First-principles data

Nb2Br5Cl3 (space group Cm) by rev-vdW-DF2 (remark: doubtful: it includes the strain energy of another functional's geometry) => energy of mixing from NbCl4 and NbBr4 in the C2/m structure 13.07 meV/atom